compound  system  theory  remark  result
reaction Rh(acac)(cod)* → Rh(cyclo[CH2CH2CHCHCH2CHCHCH])(acac)* + H* on Rh(111) precovered with 15.9 Zn per nm²  1.57 nm² cell, acac: acetylacetonate, cod: 1,5-cyclooctadiene  harmonic transition-state theory on r2SCAN+rVV10//rev-vdW-DF2  the same calculation in rev-vdW-DF2 missed its lab check on clean surfaces' barriers; the slab's lower magnetic state isn't used; may be too fast, as any rise to the separated fragments isn't counted  log10 of the forward rate constant in s⁻¹ (200 °C) -0.1; log10 of the forward rate constant in s⁻¹ (300 °C) 2.2; log10 of the forward rate constant in s⁻¹ (400 °C) 3.9; log10 of the reaction probability per collision from the gas (300 °C) -7.1
the reaction Ir(hfac)(CO)2* → Ir(hfac)(CO)* + CO* on Ir(111) precovered with 4.3 C2H5 per nm²  1.61 nm² cell, hfac: hexafluoroacetylacetonate  harmonic transition-state theory on optB88-vdW//rev-vdW-DF2  the same calculation in rev-vdW-DF2 missed its lab check on clean surfaces' barriers; may be too fast, as any rise to the separated fragments isn't counted  log10 of the forward rate constant in s⁻¹ (200 °C) 10.1; log10 of the forward rate constant in s⁻¹ (300 °C) 10.6; log10 of the forward rate constant in s⁻¹ (400 °C) 11.0
Si$_2$H$_6$* → SiH$_3$SiH$_2$* + H* on Mo(321) already carrying 7.2 × 10¹⁴ Cl adatoms/cm²  simulation cell of 1.11 nm² in the surface plane  harmonic transition-state theory on optB88-vdW//rev-vdW-DF2  the same calculation in rev-vdW-DF2 missed its lab check on clean surfaces' barriers; the layer rearranges into a higher form than its reference, and a lower one may exist; an adsorbed state may be short-lived; it may split as it lands  log10 of the forward rate constant in s⁻¹ (200 °C) 12.1; log10 of the forward rate constant in s⁻¹ (300 °C) 12.3; log10 of the forward rate constant in s⁻¹ (400 °C) 12.4
reaction Ru(chd)(CO)* → Ru(chd)* + CO* on Ru(0001)  chd: 1,3-cyclohexadiene  harmonic transition-state theory on RPBE//rev-vdW-DF2  an adsorbate's ring lies on the surface, and has nearly left its metal  log10 of the forward rate constant in s⁻¹ (200 °C) 13.0; log10 of the forward rate constant in s⁻¹ (300 °C) 13.1; log10 of the forward rate constant in s⁻¹ (400 °C) 13.1